Calculated properties

- monoclinic HfO2 [P21/c]: PBE (remark: doubtful: it includes the strain energy of another functional's geometry) total energy relative to the CaF₂-type structure -82.28 meV atom⁻¹
- ZrO2 [P42/nmc]: LDA total energy relative to the CaF₂-type structure -13.89 meV atom⁻¹